rev-vdW-DF2//r2SCAN+rVV10 run on restructured clean m-ZrO2(001) after adsorption of 5.6 HCl molecules per nm², removal of one surface atom as ZrCl4(g), 1.07 nm² cell (remark: not checked against measurements; a rebuilt layer, which a real surface needn't reach; an upper bound) finished: lowest-energy removal cost among the sites examined, any ligands taken off the surface = 3.77 eV